Simulation summary

ZnCdSeTe (P3m1), biaxial ε∥ = +2%, (11-20) plane; Stillinger-Weber (force field); atomic volume 28.6 Å³/atom